DFT results

Q: What does DFT (PBEsol) give for MnP-type MoAs (Pnma)?
A: The near-Fermi-level density of states (DOS, window half-width ≈ 0.2 eV) is 0.626 states/eV per atom.